Relaxed structures from a DFT study of the aqueous cleavage of the Ge-O bond of Ge(OH)3-OSiH3 (a cluster model of SiGe's oxide) by oxalic acid; 3 further explicit waters

They can include metastable forms and fragments. Learned potentials proposed many of the starting structures.

The reactants' complex (2 C, 1 Ge, 14 H, 11 O and 1 Si atoms, singlet), relaxed in B3LYP-D4 in a continuum of water:
29
pbc="F F F"
O -1.619 1.421 -0.688
Ge -1.122 0.568 0.804
O 0.13 1.44 1.675
O -0.737 -1.094 0.316
O -2.467 0.455 1.927
Si -3.574 -0.675 2.413
O -1.351 0.587 -3.161
C -0.138 0.216 -3.521
O 0.113 -0.14 -4.659
C 0.956 0.251 -2.44
O 1.099 -0.829 -1.79
O 1.595 1.311 -2.308
O 2.441 1.669 0.245
O 2.778 -0.898 0.119
O 1.337 -2.021 1.917
H -1.532 2.388 -0.629
H 0.963 1.565 1.152
H -0.171 -1.114 -0.491
H -4.333 -1.192 1.248
H -2.892 -1.802 3.093
H -4.493 0.002 3.355
H -1.421 0.882 -2.199
H 2.139 -0.91 -0.701
H 2.215 1.674 -0.722
H 3.094 2.37 0.392
H 2.271 -1.375 0.878
H 2.814 0.086 0.344
H 0.476 -1.85 1.471
H 1.428 -2.986 1.959

The products' complex (2 C, 1 Ge, 14 H, 11 O and 1 Si atoms, singlet), relaxed in B3LYP-D4 in a continuum of water:
29
pbc="F F F"
O 2.787 -0.904 -0.582
Ge 1.133 -1.057 -1.265
O 0.78 -2.292 -2.499
O 0.424 -1.999 0.141
O -2.76 1.376 0.447
Si -3.402 -0.068 -0.081
O -0.899 2.292 -1.366
C -0.128 1.364 -1.55
O -0.121 0.276 -0.83
C 0.937 1.363 -2.679
O 1.062 2.316 -3.432
O 1.618 0.267 -2.698
O 2.872 0.137 1.961
O -1.146 1.137 2.654
O 0.52 -0.787 2.396
H 3.377 -0.418 -1.182
H 1.033 -1.992 -3.388
H 0.807 -2.887 0.219
H -3.287 -0.167 -1.555
H -2.702 -1.208 0.557
H -4.826 -0.089 0.327
H 2.908 1.105 1.915
H -1.77 1.247 1.896
H -2.115 1.812 -0.163
H 0.399 -1.288 1.508
H -1.705 1.031 3.44
H 2.93 -0.174 1.024
H -0.177 -0.034 2.47
H 1.449 -0.357 2.314

An intermediate (2 C, 1 Ge, 14 H, 11 O and 1 Si atoms, singlet), relaxed in B3LYP-D4 in a continuum of water:
29
pbc="F F F"
O 0.577 -0.486 -2.126
Ge 0.502 -1.475 -0.37
O -1.466 -1.274 -0.457
O 0.547 -2.966 -1.383
O 0.385 -2.282 1.252
Si 0.062 -1.763 2.774
O 1.809 2.037 0.842
C 1.642 0.878 0.489
O 0.486 0.306 0.378
C 2.827 -0.062 0.119
O 3.986 0.304 0.222
O 2.431 -1.229 -0.285
O -2.581 0.847 0.422
O -0.812 2.946 0.106
O -0.71 1.723 -2.357
H 0.349 -1.042 -2.89
H -1.839 -1.44 -1.339
H -1.889 -0.398 -0.102
H 1.132 -0.866 3.282
H -0.017 -2.959 3.648
H -1.23 -1.031 2.838
H -2.802 0.723 1.358
H 0.056 0.395 -2.209
H -0.272 2.307 -2.996
H 0.488 -3.75 -0.817
H 0.073 2.818 0.508
H -1.971 1.623 0.395
H -1.029 3.886 0.208
H -0.734 2.23 -1.509

An intermediate (2 C, 1 Ge, 14 H, 11 O and 1 Si atoms, singlet), relaxed in B3LYP-D4 in a continuum of water:
29
pbc="F F F"
O 1.994 -0.562 -0.206
Ge 0.393 -0.881 -1.041
O 0.926 -2.215 -2.171
O -0.282 -2.016 0.252
O -0.253 0.756 0.127
Si 0.301 2.355 0.111
O -2.593 0.234 -3.429
C -1.564 0.058 -2.794
O -1.42 -0.761 -1.803
C -0.263 0.845 -3.131
O -0.226 1.653 -4.046
O 0.728 0.555 -2.344
O 2.008 -0.036 2.407
O -2.07 0.404 2.059
O -0.147 -1.343 2.656
H 2.656 -1.195 -0.527
H 1.299 -1.854 -2.988
H -1.173 -2.331 0.031
H -0.102 2.931 1.413
H 1.765 2.348 -0.046
H -0.345 3.088 -0.998
H 2.11 -0.228 1.431
H -2.928 0.005 1.838
H -0.98 0.562 0.785
H -0.203 -1.688 1.662
H -2.275 1.217 2.549
H 2.785 -0.422 2.84
H -0.886 -0.676 2.692
H 0.741 -0.804 2.673

An intermediate (2 C, 1 Ge, 14 H, 11 O and 1 Si atoms, singlet), relaxed in B3LYP-D4 in a continuum of water:
29
pbc="F F F"
O 1.718 1.065 0.035
Ge -0.079 0.868 -0.225
O -0.12 -0.591 -1.368
O -0.249 2.358 1.332
O -0.268 2.173 -1.469
Si -1.546 2.918 -2.18
O -1.438 -1.739 2.41
C -1.238 -0.816 1.628
O -0.077 -0.394 1.258
C -2.415 -0.05 0.959
O -3.577 -0.273 1.258
O -2.011 0.811 0.079
O 0.209 -3.791 1.385
O 3.199 -1.159 0.294
O 1.288 -2.575 -0.636
H 2.073 1.726 -0.579
H 0.027 -0.328 -2.289
H -1.089 2.848 1.352
H -2.445 1.948 -2.857
H -1 3.851 -3.197
H -2.342 3.696 -1.197
H 0.901 -4.105 1.989
H 2.728 -0.286 0.198
H 0.846 -3.045 0.155
H 0.454 3.028 1.276
H 3.976 -1.104 -0.283
H -0.313 -3.14 1.904
H 2.119 -2.087 -0.271
H 0.67 -1.807 -0.96

An intermediate (2 C, 1 Ge, 14 H, 11 O and 1 Si atoms, singlet), relaxed in B3LYP-D4 in a continuum of water:
29
pbc="F F F"
O -0.613 -0.374 2.196
Ge -1.278 -1.027 0.464
O -0.889 -2.687 1.128
O -3.059 -0.978 0.801
O -1.229 0.71 -0.13
Si -2.467 1.738 -0.476
O -1.458 -1.713 -1.381
C -0.424 -1.732 -2.148
O -0.383 -2.098 -3.312
C 0.847 -1.222 -1.427
O 1.908 -1.089 -2.136
O 0.761 -0.961 -0.221
O 3.558 0.359 -0.842
O 0.722 1.789 2.391
O 1.24 2.068 -0.238
H -0.169 -1.06 2.723
H -1.067 -3.369 0.462
H -3.367 -1.832 1.141
H -1.85 2.959 -1.051
H -3.231 2.121 0.737
H -3.404 1.162 -1.473
H 1.04 1.977 1.466
H 2.648 -0.593 -1.612
H 3.978 -0.044 -0.064
H 4.284 0.729 -1.371
H -0.056 0.496 2.263
H 1.521 1.669 2.927
H 1.997 1.494 -0.463
H 0.44 1.51 -0.357

An intermediate (2 C, 1 Ge, 14 H, 11 O and 1 Si atoms, singlet), relaxed in B3LYP-D4 in a continuum of water:
29
pbc="F F F"
O 1.248 -1.251 2.197
Ge 0.946 -0.694 0.483
O 0.779 -2.353 -0.225
O 0.481 -0.042 -1.327
O -0.962 -0.481 0.964
Si -1.596 -0.829 2.497
O 2.587 2.888 0.912
C 2.284 1.723 0.708
O 1.117 1.202 0.926
C 3.315 0.7 0.144
O 4.464 1.028 -0.108
O 2.82 -0.488 -0.01
O -2.545 0.446 -0.742
O -0.625 2.373 -1.426
O -1.458 -1.383 -2.557
H 1.63 -0.551 2.747
H 0.99 -3.019 0.446
H -0.184 -0.607 -1.818
H -0.984 0.039 3.521
H -1.424 -2.261 2.807
H -3.035 -0.509 2.359
H -1.63 -0.088 0.244
H -0.293 2.976 -0.741
H -1.49 -1.341 -3.527
H 0.142 0.899 -1.373
H -0.577 2.87 -2.258
H -2.077 1.262 -1.024
H -2.402 -0.181 -1.484
H -1.521 -2.326 -2.335

An intermediate (2 C, 1 Ge, 14 H, 11 O and 1 Si atoms, singlet), relaxed in B3LYP-D4 in a continuum of water:
29
pbc="F F F"
O -2.217 1.389 -0.784
Ge -1.023 0.43 0.165
O 0.16 1.32 1.177
O -0.67 -1.274 -0.332
O -2.137 -0.016 1.531
Si -2.271 0.401 3.111
O -1.838 0.945 -3.285
C -0.643 0.558 -3.658
O -0.408 0.217 -4.801
C 0.511 0.562 -2.596
O 1.633 0.268 -3.018
O 0.25 0.904 -1.396
O 1.726 -0.494 2.555
O 3.36 -0.615 -1.127
O 1.78 -1.878 0.401
H -3.119 1.287 -0.436
H 0.839 1.74 0.623
H -1.237 -1.877 0.178
H -1.117 -0.098 3.903
H -2.356 1.875 3.284
H -3.514 -0.216 3.637
H -1.954 1.163 -2.299
H 2.785 -0.24 -1.844
H 1.211 -0.902 3.27
H 1.151 0.227 2.201
H 2.447 -1.389 -0.231
H 4 -1.19 -1.576
H 1.801 -1.387 1.306
H 0.85 -1.71 0.041

An intermediate (2 C, 1 Ge, 14 H, 11 O and 1 Si atoms, singlet), relaxed in B3LYP-D4 in a continuum of water:
29
pbc="F F F"
O 0.111 1.109 -2.215
Ge 0.464 0.115 -0.57
O 1.796 -0.697 -1.417
O -1.18 -0.605 -0.501
O 0.692 1.664 0.268
Si 0.853 2.073 1.863
O 2.171 -2.9 3.488
C 1.258 -2.391 2.866
O 0.045 -2.288 3.35
C 1.506 -1.827 1.442
O 0.755 -0.829 1.148
O 2.369 -2.341 0.734
O -0.346 -0.361 -4.326
O -1.991 -1.514 1.964
O -1.755 2.928 -2.009
H -0.622 1.801 -2.141
H 2.2 -1.368 -0.822
H -1.774 -0.266 -1.189
H -0.308 1.608 2.659
H 0.908 3.554 1.897
H 2.102 1.526 2.444
H -0.063 0.541 -3.034
H -1.758 -1.149 1.076
H -0.443 -1.293 -4.072
H 0.407 -0.35 -4.939
H -2.447 -0.793 2.426
H -0.674 -1.909 2.726
H -2.64 2.536 -1.931
H -1.634 3.426 -1.184

The reactants' complex (2 C, 1 Ge, 14 H, 11 O and 1 Si atoms, singlet), relaxed in B3LYP-D4 in a continuum of water:
29
pbc="F F F"
O 2.006 -0.567 0.233
Ge 1.436 0.009 -1.339
O 1.785 1.741 -1.583
O 2.074 -1.034 -2.611
O -0.325 -0.095 -1.416
Si -1.579 0.83 -2.006
O -1.183 1.661 1.38
C -0.933 0.536 1.978
O 0.168 0.033 2.161
C -2.197 -0.147 2.536
O -2.456 -1.353 2.119
O -2.869 0.436 3.372
O -1.162 -2.287 0.183
O 0.822 3.039 0.65
O 1.326 -3.221 0.795
H 1.44 -0.224 0.965
H 2.729 1.927 -1.721
H 3.039 -1.141 -2.569
H -1.349 2.262 -1.718
H -2.801 0.349 -1.327
H -1.692 0.629 -3.469
H -0.334 2.179 1.078
H -1.853 -1.714 1.337
H -0.907 -1.55 -0.41
H -0.3 -2.709 0.433
H 0.516 3.934 0.435
H 1.199 2.678 -0.187
H 1.673 -3.848 0.143
H 1.728 -2.355 0.559
